First-principles data

tetragonal ordered Hf0.25Zr0.5Ti0.25O2 (space group P-42m) (biaxial ε∥ = +1.5%, (001) plane) was studied in DFT-PBEsol (remark: doubtful), where its mean electron mass equals 2.00 m_e.

Within PW91, hexagonal stannous selenide (space group P63/mmc) (remark: doubtful) is found to have a density of states within about 0.2 eV of the Fermi level of 0.155 states/eV per atom.

Within PBE+U, Eu2MgWO6 (space group Fm-3m) is found to have a net moment of 1.40 μB/atom.

Within PET-OMat-S (machine-learned potential), trigonal PbCdTe2 (space group P3m1) is found to have a volume of 42.2 Å³/atom.